{"compound": "AgTmTe2", "space_group": "P-42_1m, No. 113", "method": "DFT-HSE06", "remark": "4f levels left out", "computed least direct gap [eV]": 1.45, "computed band gap with spin-orbit coupling [eV]": 1.37}
{"compound": "Zr3Y2Ge4", "space_group": "P2_1/c, No. 14", "system": "(100) surface", "method": "r²SCAN+rVV10", "surface energy [J/m2]": 1.55}
{"compound": "InHf2C MAX phase", "space_group": "P6_3/mmc, No. 194", "system": "(0001) surface", "method": "RPBE", "remark": "on the Hf side of (0001), nearest to Hf", "barrier to splitting gaseous N2 in RPBE [eV]": 0.06}
{"compound": "CrK4O4", "space_group": "P-1, No. 2", "method": "DFT-r2SCAN", "computed band gap [eV]": 1.41}
{"compound": "Ta4VGe3", "space_group": "I4/mcm", "system": "(211) surface", "method": "DFT-r2SCAN", "surface energy [J/m2]": 2.13}
{"compound": "NiScP", "space_group": "Pnma, No. 62", "method": "DFT-PBEsol", "volume [Å³/atom]": 13.5}
{"compound": "K3NdP2O8", "space_group": "P2_1/m, No. 11", "method": "DD-r²SCANH", "remark": "4f levels left out", "computed band gap [eV]": 8.93}
{"compound": "Hf3TiC4", "space_group": "Pm-3m", "system": "(100) surface", "method": "DFT-r2SCAN", "remark": "on the HfTiC2 side of (100), C next to Hf, H to C and Hf", "barrier to splitting adsorbed CH4 in r2SCAN [eV]": 1.17, "barrier to splitting gaseous CH4 in r2SCAN [eV]": 1.033, "transition-state energy for splitting CH4 in r2SCAN [eV]": 1.03}